Simulation summary

- cubic perovskite lead zirconium oxide: DFT-PBEsol bulk modulus 170 GPa [lab value: PbZrO3 (orthorhombic perovskite, Pbam): bulk modulus 154 GPa]
- scandium gallium oxide (Sc3GaO6) [R3, No. 146], +3% biaxial strain in the (11-20) plane, other dimensions held: DFT-PBEsol strain energy 23.19 meV atom⁻¹, average in-plane stress (tensile positive) 10.89 GPa
- ordered ZrSe1.5S0.5 [Cm, No. 8]: PBE+D3(BJ) theoretical density 5.257 g/cm³, mean nearest-neighbour (NN) spacing 2.618 Å, unit-cell parameter a 13.58 Å, unit cell dimension b 3.711 Å, lattice parameter c 6.425 Å, β (conventional cell) 118.2 deg
- Ga4Al2P3Sb3 [P-4m2, No. 115], -2.4% uniaxial strain along [110]: DFT-PBE strain averaged over the two transverse directions 0.762 %
- KFe2S6 [Fd-3m]: MACE-MPA-0 (machine-learned potential) (remark: not the ground state) volume per atom 20.1 Å³ per atom
- TaVTe8 [P422]: DFT (LDA) theoretical band gap E_g 0.00 eV
- Ir4Pd4GeSi7 [Pm, No. 6]: DFT-PBE density of states N(E) averaged over approximately E_F ± 0.4 eV 0.259 states/eV per atom
- wurtzite germanium carbide: rSCAN (remark: doubtful: it includes the strain energy of another functional's geometry) ΔE_f 0.32 eV atom⁻¹
- In4GaP2As3 [Imm2, No. 44], +1% biaxial strain in the (100) plane: DFT-PBE longest In–neighbour distance in the first coordination sphere 2.676 Å, strain along the (100) plane normal -0.605 %
- strontium titanium tin oxide (Sr2TiSnO6) [I4/m, No. 87]: DFT-PBE electron band mass 0.61 m_e
- CoFe2O4 (cobalt ferrite) [Fd-3m, No. 227], +0.5% biaxial strain in the (001) plane: LAK (remark: doubtful: the cell isn't fully relaxed) maximum local spin moment 4.159 Bohr magnetons, strain energy -178.4 meV atom⁻¹, average in-plane stress (tensile positive) 1.471 GPa
- lead zirconium tin oxide (Pb2ZrSnO6) [Amm2, No. 38], +1% biaxial strain in the (001) plane: DFT-PBEsol electron band mass 0.33 m_e
- ordered AlP0.5As0.5 [R3m, No. 160]: SCAN (remark: doubtful: it includes the strain energy of another functional's geometry) total energy with respect to the Cc structure 3.90 meV atom⁻¹
- AgIn intermetallic [Pm, No. 6], -0.8% biaxial strain in the (001) plane: DFT (LDA) density of states N(E) averaged over approximately E_F ± 0.2 eV 0.297 states/eV per atom
- cadmium zinc telluride (Cd2ZnTe3) [P3m1, No. 156]: DFT-r2SCAN theoretical band gap E_g 1.18 eV
- Zr3Te2S [R32, No. 155], -0.8% biaxial strain in the (0001) plane: DFT-PBE strain along the (0001) plane normal 0.648 %